Computed values

r²SCAN+rVV10 run on Nb2CP (P63/mmc) finished: density of states N(E) averaged over approximately E_F ± 0.4 eV = 0.327 states/eV per atom
LDA (VWN) run on orthorhombic CrMnSb2 (chromium manganese antimonide) (Pnnm) finished: density of states N(E) averaged over approximately E_F ± 0.4 eV = 0.722 states/eV per atom, largest local magnetic moment (spin contribution) = 2.770 Bohr magnetons
vdW-DF-cx run on trigonal InBP2 (P3m1) finished: density of states N(E) averaged over approximately E_F ± 0.4 eV = 0.136 states/eV per atom
PBE+SOC run on cubic NiCuSi (nickel copper silicide) (F-43m), Au substitutional on Cu, 1 out of 8 finished: density of states N(E) averaged over approximately E_F ± 0.4 eV = 0.478 states/eV per atom
DFT (PBEsol) run on PtPdGeSi (P21/m) finished: density of states N(E) averaged over approximately E_F ± 0.4 eV = 0.282 states/eV per atom
PW91 run on B2 RuAl finished: density of states N(E) averaged over approximately E_F ± 0.4 eV = 0.759 states/eV per atom
r²SCAN+D4 run on pyrite CuS2 finished: density of states N(E) averaged over approximately E_F ± 0.4 eV = 0.498 states/eV per atom
DFT (PBE) run on PtPdCo2Ge4 (Pm) finished: density of states N(E) averaged over approximately E_F ± 0.4 eV = 0.385 states/eV per atom